Calculated properties

crystal	system	theory	remark	activation energy of the reverse reaction from the separately adsorbed products [eV]
reaction Co(iPr-dad)2* → Co(iPr-dad)* + iPr-dad* on Co/Si-terminated CoSi(100) precovered with 15.4 Si per nm²	1.56 nm² cell, iPr-dad: 1,4-diisopropyl-1,4-diazabutadiene	RPBE//rev-vdW-DF2	the surface itself rearranges; the layer rearranges into a higher form than its reference, and a lower one may exist; an adsorbed state may be short-lived; the barrier may be far too high, as the path may not begin at the reactant's lowest pose; the layer is metastable; only an estimate, as no saddle converged	3.69